An O atom (bonded to 3 Ga; 3.80 Å from the defect) at interstitial H (charge +1; as a hydroxyl; nearest metals Zn at 2.5 Å, Zn at 2.5 Å, In at 2.6 Å, Zn at 2.7 Å and Ga at 3.1 Å) in glassy InGaZnO4 was studied in r²SCAN (remark: not checked against measurements; a learned potential made the glass; includes a lasting rearrangement of the glass; without the cell's charged background, about 0.2 eV higher per unit of positive charge; with the core hole its sign may differ), where its initial-state chemical shift of the O 1s binding energy from its mean in the defect-free film equals 0.39 eV and its ΔE_B(O 1s, initial state) with respect to the same site in the defect-free cell equals -0.06 eV.

Within rev-vdW-DF2, the band of the O-H stretch of hydrogen-bonded OH2 bonded to Ga (the highest in wavenumber of 5 such; one mode per cell) on (3 OH + H2O)/GaN(0001) with one adsorbate atop every surface Ga (slab model with a cell area of 1.0 nm²) (remark: not checked against measurements; the slab has an unscreened polarization field) is found to have an infrared band strength per cell for out-of-plane polarisation of 2.1 km/mol.

Within ωB97M-V//ωB97X-D3(BJ), the gas-phase dissociation GaMe2(NEtMe) → GaMe(NEtMe) + CH3 (remark: not checked against measurements) is found to have a ΔE_diss(0 K) of 3.30 eV.

Sc on C's site in 4H-SiC in P63mc (4H polytype, hexagonal (h) C site, charge +1, Sc relaxed off the site, like an interstitial beside a vacancy, no free-carrier scattering, 1e20 defects/cm³) was studied in PBEsol (partly with r2SCAN force constants) + T-matrix and Boltzmann transport (remark: the same calculation in r2SCAN missed its lab check on dopants that give free carriers; from a small supercell, whose images affect the defect strongly), where its average defect scattering rate of 2 THz phonons from mass contrast alone equals 0.12 ns⁻¹, its average defect scattering rate of 3 THz phonons from mass contrast alone equals 0.70 ns⁻¹, its average defect scattering rate of 4 THz phonons from mass contrast alone equals 2.7 ns⁻¹, its average defect scattering rate of 6 THz phonons from mass contrast alone equals 30 ns⁻¹, its average defect scattering rate of 8 THz phonons from mass contrast alone equals 80 ns⁻¹ and its average defect scattering rate of 12 THz phonons from mass contrast alone equals 36 ns⁻¹.

Within HISS, an O vacancy near the interface of amorphous Al2O3 on bixbyite In2O3(001) (4.8 Å into the bixbyite In2O3 from interface 2, total charge +1, reaction: H in the O vacancy → the vacancy + H on a nearby anion) (remark: one path at one site in one model; not checked against measurements) is found to have a forward reaction barrier of 1.65 eV, a reverse activation energy of 1.02 eV and an energy difference between final and initial states, E_f − E_i of 0.64 eV.

an O vacancy near the interface of amorphous HfO2 on amorphous InGa3Zn2O8 (0.7 Å into the amorphous InGa3Zn2O8 from interface 1, at a site bonded to 1 Ga + 1 Hf + 1 Zn) was studied in TASK (remark: one site in one model; shallow levels aren't counted; a nearby site is lower; a lower state of another sort isn't counted; a lower structure may be missing), where its stable charge state at the a-InGa3Zn2O8 VBM equals 2 e and its q(E_F = E_CBM), a-InGa3Zn2O8 equals 0.00 e.

Within CCSD(T)//PBE0-D3(BJ), the gas-phase reaction Fe(CO)4(N2) → Fe(CO)4 + N2 (remark: a ground state's spin is unsure; the program warned about an electronic state; a large T1 diagnostic) is found to have a bond dissociation energy at 298 K (as an enthalpy) of 83.0 kJ mol⁻¹.

Within RPBE//r2SCAN+rVV10, the reaction AsH2C(CH3)3(g) → AsHC(CH3)3* + H* (dissociative adsorption) at the two atoms of one dimer (bare Ge and bare Ge) on clean Si(001)-(2×1) surface (2.36 nm² simulation cell) (remark: not checked against measurements) is found to have an energy of adsorption before reaction, with negative values for bound states of -0.44 eV and an E(product) − E(separated reactants) of -0.75 eV.

The reaction N-[C4H8O]* + Hf(MeCp)2Me(OMe) → N-Hf(MeCp)2(OMe)* + [C4H8O]Me* (Hf(MeCp)2Me(OMe) = methoxo(methyl)bis(methylcyclopentadienyl)hafnium) at a full inhibitor layer of butanal (bound by butanal → C4H8O*; 0.9 per nm²) on a-Si3N4 slab terminated by NH2 (4.3 nm⁻²) and NH (4.3 nm⁻²) (cell footprint 1.16 nm², gas pressure set to 10 Pa) was studied in transition-state theory on r2SCAN+rVV10 (remark: not checked against measurements; a structure isn't fully relaxed; from a constrained structure, not a true saddle; its edge-sharing tetrahedra may be unusually reactive; one patch of a glass that a learned potential made; the slab has a lower form; with estimated vibrations), where its log10(ν / s⁻¹) of the reaction out of the adsorbed state at 250 °C equals 10.5 and its log10 k_fwd (k_fwd in s⁻¹, adsorbed reactant) at 250 °C equals -32.4.

the gas-phase reaction HfCl4 + SiH3OH → Hf(OSiH3)Cl3 + HCl (second reactant: a molecular model of a lone silanol, in its smallest model; surface modeled: silica) was studied in transition-state theory with Eckart tunneling on r2SCAN-D4//ωB97X-D3(BJ) (remark: not checked against measurements), where its log₁₀ of the second-order rate constant (cm³ molecule⁻¹ s⁻¹) in the infinite-pressure limit at 100 °C equals -12.8, its log₁₀ of the second-order rate constant (cm³ molecule⁻¹ s⁻¹) in the infinite-pressure limit at 200 °C equals -13.1, its log₁₀ of the second-order rate constant (cm³ molecule⁻¹ s⁻¹) in the infinite-pressure limit at 300 °C equals -13.3 and its log₁₀ of the second-order rate constant (cm³ molecule⁻¹ s⁻¹) in the infinite-pressure limit at 400 °C equals -13.4.

Within RPBE//rev-vdW-DF2, SiI3CH2CHCH2* → CH2CHCH2* + SiI3* on Si-terminated IrSi(011) (b < a < c) (remark: the reactant is unbound in this method, so this means little) is found to have an activation barrier relative to the adsorbed reactant of 0.72 eV.

Hf-site Ti adjacent to a F interstitial defect in monoclinic hafnia (ground-state configuration in each charge state) was studied in r²SCAN (remark: the pair may not be bound; not checked against measurements), where its ε(2-/3-) − E_v equals 4.57 eV, its pressure coefficient of ε(-2/-3) − E_V equals 34 meV/GPa and its pressure coefficient of E_C − ε(-2/-3) equals -29 meV/GPa.

gaseous FeO (name: iron monoxide) was studied in ωB97M-V//ωB97X-D3(BJ), where its spin multiplicity of the lowest electronic state equals 5.

Within r2SCAN+rVV10, the band of the wag of SiH2 bonded to Si (mixed with the wag of H bonded to two Si; one mode per cell) at the reacting site after the step Si2H6(g) → Si2H5* + H* (at the two atoms of one dimer (bare Si and bare Si)) on bare Si(001)-2×1 (slab model with a cell area of 2.4 nm²) (remark: the product may have lower forms) is found to have a weight of the assigned motion in the band of 48 %.

Within scalar-relativistic r2SCAN, an isolated pair of neutral Rb and Pt atoms (lowest electronic state found, spin-unrestricted) is found to have a spin-squared expectation value ⟨S²⟩ at 0.35 Å of 8.78, a spin-squared expectation value ⟨S²⟩ at 0.4 Å of 3.77, a spin-squared expectation value ⟨S²⟩ at 0.45 Å of 0.76, a spin-squared expectation value ⟨S²⟩ at 0.5 Å of 0.76, a spin-squared expectation value ⟨S²⟩ at 0.6 Å of 0.76 and a spin-squared expectation value ⟨S²⟩ at 0.7 Å of 0.75.

antipolar orthorhombic (Pbca) HfO2 with Ti on 6.25% of the cation sites (clamped to the polar phase's (111) plane at +1% biaxial strain, in its own lowest orientation, one quasi-random Hf30Ti2O64 cell) was studied in r²SCAN (remark: not checked against measurements), where its ΔE vs. polar Pca21 film equals -2.6 meV per formula unit.

Within r2SCAN+rVV10, wurtzite AlN alloyed with In at 8.33% of the cation sites ((0001) growth plane, -1% biaxial strain, one quasi-random Al44In4N48 simulation cell, free of domain walls) (remark: this method missed its lab check) is found to have a piezoelectric strain coefficient d33,f of a clamped thin film, normal to the film plane of 3.19 pm/V.

a 3-layer stack of WS2 in AbA BcB AbA stacking (sites lettered from the bottom, anions in capitals) was studied in r2SCAN+rVV10 (remark: not checked against measurements), where its layer-projected weight of the conduction band minimum (CBM) on layer 2 from the bottom equals 0.00 % and its layer-projected weight of the conduction band minimum (CBM) on layer 3 from the bottom equals 50 %.

Hf-site Mg in HfZrO4 (HZO) in Pc, monoclinic (total magnetic moment 1 μB for q = -1 and 0 μB for q = -2) was studied in HSE06 (remark: one charge is never the lowest (negative U); from an extrapolated curve; such values missed their lab check), where its structural relaxation energy of the q = -1 state from the atomic positions of the q = -2 state equals 1.21 eV and its HR factor, q = -1, starting at the q = -2 geometry equals 32.

the Σ5 (670)/(9-20)[001] asymmetric tilt grain boundary in fcc Ir was studied in PBEsol + SOC + Landauer transport (remark: the same calculation in r2SCAN missed its lab check), where its resistance-area product equals 0.670 fΩ m², its average reflection probability R for electrons incident from the (670) grain equals 56.3 %, its average reflection probability R for electrons incident from the (9-20) grain equals 56.5 % and its specific Landauer conductance (per unit area) equals 0.8414 ×10¹⁵ S/m².

gaseous Zn(OAc) (name: (acetato)zinc) was studied in PBE0-D3(BJ)//ωB97X-D3(BJ) (remark: not checked against measurements), where its vertical ionisation energy (VIE) equals 8.21 eV, its adiabatic IE equals 8.00 eV, its vertical electron affinity (VEA) equals 1.26 eV, its adiabatic electron affinity (rearranged anion) equals 1.74 eV and its VDE (rearranged anion) equals 2.43 eV.

interfacial F in the Rh(111)/SiO2(0001) coincidence interface (crystalline SiO2, α-quartz structure, O-terminated) (one impurity atom per 0.81 nm², near-coincidence match of 13:4 surface cells, in-plane rotation 13.9°, misfit accommodated by straining SiO2 -1.5% and -1.5%) was studied in RPBE (remark: the same calculation in r2SCAN missed its lab check; an idealized interface, with no sites tried inside the SiO2; a lower, rearranged form isn't counted; the fracture surfaces are metastable; the bare oxygen-rich face may have a lower form), where its ΔW_sep per solute atom (Rice-Wang), solute on the Rh fracture surface, negative for embrittlement equals -2.00 eV.

Within ωB97M-V//ωB97X-D3(BJ), I atom loss from gaseous TiI2 to form TiI (remark: not checked against measurements) is found to have a ΔE_diss(0 K) of 3.52 eV.

Within transition-state theory on r2SCAN-D4//PBE0-D3(BJ), the gas-phase reaction AsH2(NH2) → AsH + NH3 (remark: not checked against measurements; the products need a change of spin) is found to have a log10 of the high-pressure-limit rate constant in s⁻¹ at 200 °C of -7.4, a log10 of the high-pressure-limit rate constant in s⁻¹ at 300 °C of -3.7 and a log10 of the high-pressure-limit rate constant in s⁻¹ at 400 °C of -1.2.